{"formula": "Si0.09375Ge0.90625/Si0.46875Ge0.53125 on Ge(110)", "xc": "HSE06 + spin-orbit coupling", "electron barrier from the first layer into the second layer [eV]": -0.084, "hole barrier from the first layer into the second layer [eV]": 0.232, "computed band gap of the first layer [eV]": 0.749, "computed band gap of the second layer [eV]": 0.897}
{"formula": "junction between Al0.6875Ga0.3125As0.9375Sb0.0625 and GaAs, (001) orientation, at the in-plane lattice constant of GaAs", "xc": "HSE06 + spin-orbit coupling", "electron barrier from the first layer into the second layer [eV]": -0.225, "hole barrier from the first layer into the second layer [eV]": -0.256, "computed band gap of the first layer [eV]": 1.786, "computed band gap of the second layer [eV]": 1.304}
{"formula": "CaTiO3/Ba0.5Pb0.5TiO3 on SrTiO3(001)", "xc": "a dielectric-dependent hybrid + spin-orbit coupling", "remark": "this method failed a lab check: barrier for electrons", "electron barrier from the first layer into the second layer [eV]": -0.387}
{"formula": "Si0.375Ge0.625/Si0.90625Sn0.09375 on Si0.75Ge0.25(001)", "xc": "HSE06 + spin-orbit coupling", "electron barrier from the first layer into the second layer [eV]": -0.260, "hole barrier from the first layer into the second layer [eV]": 0.264, "computed band gap of the first layer [eV]": 0.814, "computed band gap of the second layer [eV]": 0.818}
{"formula": "junction between Al0.0625Ga0.9375As0.6875P0.3125 and In0.5Al0.5As0.125P0.875, (001) orientation, at the in-plane lattice constant of GaAs", "xc": "HSE06 + spin-orbit coupling", "electron barrier from the first layer into the second layer [eV]": 0.021, "hole barrier from the first layer into the second layer [eV]": 0.518, "computed band gap of the first layer [eV]": 1.616, "computed band gap of the second layer [eV]": 2.156}
{"formula": "Hg0.125Cd0.875S/Hg0.5625Cd0.4375S on InP(001)", "xc": "HSE06 + spin-orbit coupling", "electron barrier from the first layer into the second layer [eV]": -0.491, "hole barrier from the first layer into the second layer [eV]": -0.300, "computed band gap of the first layer [eV]": 1.835, "computed band gap of the second layer [eV]": 1.044}
{"formula": "junction between Ge and Si0.4375Ge0.5625, (110) orientation, at the in-plane lattice constant of Ge", "xc": "HSE06 + spin-orbit coupling", "electron barrier from the first layer into the second layer [eV]": -0.103, "hole barrier from the first layer into the second layer [eV]": 0.282, "computed band gap of the first layer [eV]": 0.716, "computed band gap of the second layer [eV]": 0.894}
{"formula": "junction between β-Al0.25In0.5Ga1.25O3 and β-Ga2O3, (−201) orientation, at the in-plane lattice constant of β-Al0.5In0.25Ga1.25O3", "xc": "a dielectric-dependent hybrid + spin-orbit coupling", "electron barrier from the first layer into the second layer [eV]": -0.004, "computed band gap of the first layer [eV]": 4.653, "computed band gap of the second layer [eV]": 4.977}